Calculations on monoclinic AgAlSTe (space group Cc, #9) with HSE06 yield a calculated density of 4.759 g cm⁻³, a mean distance to the closest neighbouring atom of 2.437 Å, a unit cell dimension a of 8.568 Å, a unit-cell edge length b of 8.590 Å, a c-axis lattice parameter of 6.872 Å and a β angle of the conventional unit cell of 125.6 °.
With GGA-PBEsol, we obtain for monoclinic Ba3CaSn2Sb4 (space group C2, #5) a calculated density of 5.875 g cm⁻³, a mean distance to the closest neighbouring atom of 3.209 Å, a unit cell dimension a of 8.630 Å, a unit-cell edge length b of 9.829 Å, a c-axis lattice parameter of 8.597 Å and a β angle of the conventional unit cell of 114.2 °.
With r²SCAN, we obtain for monoclinic Lu2TaNbO8 (space group P2, #3) a calculated density of 8.758 g cm⁻³, a mean distance to the closest neighbouring atom of 1.967 Å, a unit cell dimension a of 5.065 Å, a unit-cell edge length b of 5.384 Å, a c-axis lattice parameter of 5.254 Å and a β angle of the conventional unit cell of 95.86 °.
Calculations on monoclinic BaCaZn2Sn2 (space group Cm, #8) with GGA-PBEsol yield a calculated density of 5.738 g cm⁻³, a mean distance to the closest neighbouring atom of 2.916 Å, an average nearest-neighbor distance around Ca (CN = 14) of 3.332 Å and an average nearest-neighbor distance around Ba (CN = 14) of 3.742 Å.